Bi8Se3 (R-3m); r²SCAN+rVV10; mean Bader charge (Bi): 0.29 e; mean Bader charge (Se): -0.78 e